Simulation summary

* YAlTeO6 [P-31c]: r2SCAN magnetic moment per atom 0.0 μB per atom
* tetragonal ScIn [P4/mmm, tetragonal]: the RPA on formation and cohesion (on r2SCAN's orbitals) (remark: from fcc In) ACFDT-RPA formation energy -0.47 eV atom⁻¹
* Li4SrP2 [R-3m]: r2SCAN magnetic moment per atom 0.0 μB per atom
* orthorhombic Sr4Zn [Cmcm, orthorhombic]: r2SCAN crystallographic density Dx 2.93 g/cc, cohesive energy Ec 1.81 eV atom⁻¹, DOS at EF 0.63 per eV per atom
* Na2Sb2(C2O4)F6 [C2/c]: HSE06 theoretical VBM–CBM gap 4.6 eV
* trigonal ferrous hydroxide [P-3m1, trigonal]: HSE06+D3 magnetic moment per atom 0.0 μB per atom
* trigonal BiIn3Te2 [P-3m1, trigonal]: r2SCAN+rVV10 crystallographic density Dx 7.53 g/cc, E_hull (compound itself excluded from the hull) 40 meV atom⁻¹, cohesive energy Ec 2.85 eV atom⁻¹, DOS at EF 0.30 per eV per atom
* (10-3) monoclinic HfNb6Mo2 surface [C2/m, monoclinic]: r2SCAN surface formation energy 2.5 J m⁻²
* (0001) hexagonal Zr2N2Se surface [P63/mmc, hexagonal]: r2SCAN surface formation energy 1.0 J m⁻²
* Nb3B2 [P4/mbm], (110) surface: r2SCAN E_vac − EF 3.6 eV [measured: Nb3B2 (P4/mbm): work function = 3.37 eV (298 K)]
* spinel tricobalt tetraselenide [Fd-3m, cubic]: r2SCAN+rVV10 theoretical VBM–CBM gap 0.3 eV
* columbite manganese niobate: r2SCAN bulk modulus B 147 GPa
* (110) tetragonal Th3Al2C2 surface [I4/mmm, tetragonal]: r2SCAN E_vac − EF 3.1 eV
* orthorhombic bismuth oxysulfide [Pnnm, orthorhombic]: r2SCAN heat of formation -1.0 eV atom⁻¹
* orthorhombic Ra2IrO5 [Pnma, orthorhombic]: r2SCAN+rVV10 atomic volume 16 Å³ per atom
* tetragonal TiTaN [P4/nmm, tetragonal]: r2SCAN heat of formation -1.2 eV atom⁻¹